Calculated properties

r2SCAN meta-GGA run on ordered AlP0.5Sb0.5 (R3m, #160), at a pressure of 2 GPa finished: V/N = 24.1 Å3/atom
PET-OMat-S (machine-learned potential) run on Ag4Ge2S2Te3Se (P1, #1) finished: V/N = 27.8 Å3/atom
r2SCAN meta-GGA run on Cu3Si2 (R-3m, #166), +1.12% shear, axes [0001] and [1-100] finished: min. optical phonon freq. at Γ (imag. as negative) = 86.97 cm⁻¹
HSE06 hybrid DFT run on LaInSe3 (Pnma, #62), with the lattice vectors of LaLuSe3 finished: computed energy gap = 1.63 eV